the study of a defect (r2SCAN, against HSE06's band edges) predicts that interstitial N in Ag2ZnIn2S5 in Cm has a defect's formation energy in mid-gap, under the growth that favours it of 3.69 eV and an interstitial's formation energy in mid-gap, from its element of 2.66 eV.

the study of a defect (r2SCAN+rVV10, against HSE06's band edges) gives the H_i defect in In2AlSb3 in No. 119 a defect's formation energy in mid-gap, under the growth that favours it of 1.73 eV.

the study of a defect (r2SCAN+rVV10, against HSE06's band edges) predicts that the P_Se defect in MgCdSe2 in No. 115 has a defect's formation energy in mid-gap, under the growth that favours it of 1.29 eV.

the study of a defect (r2SCAN+rVV10, against HSE06's band edges) predicts that the Cu_i defect in In3AlAs4 in No. 215 has a defect's formation energy in mid-gap, under the growth that favours it of 0.96 eV and an interstitial's formation energy in mid-gap, from its element of 0.96 eV.

the study of a defect (r2SCAN+rVV10, against HSE06's band edges) predicts that the P_i defect in bismuth sulphide (Bi2S3) in No. 62 has a defect's formation energy in mid-gap, under the growth that favours it of 0.08 eV and an interstitial's formation energy in mid-gap, from its element of 0.08 eV.

the study of a defect (r2SCAN+rVV10, against HSE06's band edges) gives the N_O defect in C2A (Ca2Al2O5) in No. 46 a defect's formation energy in mid-gap, under the growth that favours it of 1.54 eV.

the study of a defect (r2SCAN+rVV10, against HSE06's band edges) predicts that the P_Se defect in cinnabar-type mercury(II) selenide in No. 154 has a defect's formation energy in mid-gap, under the growth that favours it of 0.74 eV.

the study of a defect (r2SCAN, against HSE06's band edges) gives the N_i defect in InAlP2 in No. 115 a defect's formation energy in mid-gap, under the growth that favours it of 3.35 eV and an interstitial's formation energy in mid-gap, from its element of 1.58 eV.

the study of a defect (r2SCAN, against HSE06's band edges) gives Se vacancy in Zn3Ga2Se6 in C2 a defect's formation energy in mid-gap, under the growth that favours it of 1.91 eV.

the study of a defect (r2SCAN+rVV10, against HSE06's band edges) gives the H_i defect in SnGe3Te4 in No. 160 a defect's formation energy in mid-gap, under the growth that favours it of 1.37 eV.

the study of a defect (r2SCAN+rVV10, against HSE06's band edges) gives interstitial Zn in Sn(SCN)F in Pnma a defect's formation energy in mid-gap, under the growth that favours it of 3.18 eV and an interstitial's formation energy in mid-gap, from its element of 1.75 eV.

the study of a defect (r2SCAN+rVV10, against HSE06's band edges) predicts that the Zn_i defect in titanium trisulphide (TiS3) in No. 11 has a defect's formation energy in mid-gap, under the growth that favours it of 1.99 eV and an interstitial's formation energy in mid-gap, from its element of 0.14 eV.

the study of a defect (r2SCAN+rVV10, against HSE06's band edges) gives interstitial Be in Cd4Te2SeS in I-42m a defect's formation energy in mid-gap, under the growth that favours it of 1.61 eV and an interstitial's formation energy in mid-gap, from its element of 0.71 eV.

the study of a defect (r2SCAN, against HSE06's band edges) gives the Ni_i defect in CdZnSi2P4 in No. 82 a defect's formation energy in mid-gap, under the growth that favours it of 1.48 eV and an interstitial's formation energy in mid-gap, from its element of 0.88 eV.

the study of a defect (r2SCAN, against HSE06's band edges) predicts that the Mg_Ga defect in GaAl2P3 in No. 9 has a defect's formation energy in mid-gap, under the growth that favours it of 0.62 eV and a defect's formation energy in mid-gap on its cheapest site, under the growth that favours it of 0.62 eV.

the study of a defect (r2SCAN, against HSE06's band edges) gives C on As's site in wurtzite InAs in P63mc a defect's formation energy in mid-gap, under the growth that favours it of 2.71 eV.